Computed values

compound	space group	theory	remark	top zone-centre optical mode [cm⁻¹]
Pd2NiTe6	P-31m, #162	DFT-PBEsol	without LO-TO splitting	220
Pd2AuCuSn4	P-3m1, #164	PET-MAD-S 1.6 (machine-learned potential)	without LO-TO splitting	217
Y2NiAl4Si2	I4/mmm, #139	PET-OMat-S (machine-learned potential)	without LO-TO splitting	375
BaInP	P4/nmm, #129	PET-OMAD-S (machine-learned potential)	without LO-TO splitting	315
ScIn3AlN5	Imm2, #44	DFT-PBEsol	without LO-TO splitting	655
VCrMnGe	F-43m, #216	DFT-PBEsol	doubtful; without LO-TO splitting	287
CaBi2S4	R-3m	SevenNet-0+D3(BJ) (machine-learned potential)	without LO-TO splitting	267
Co2PdNi3	C2/m, #12	PET-OMat-S (machine-learned potential)	without LO-TO splitting	277
YPt2GaGe	P4/nmm, #129	DFT-PBEsol	without LO-TO splitting	271
Y4InSnC2	P-6m2, #187	PET-OMAD-S (machine-learned potential)	without LO-TO splitting	449
MnFe3	P6_3/mmc, #194	MEAM (force field)	without LO-TO splitting	249
SrLaCuTe3	P2_1/m, #11	PET-OMat-S (machine-learned potential)	without LO-TO splitting	148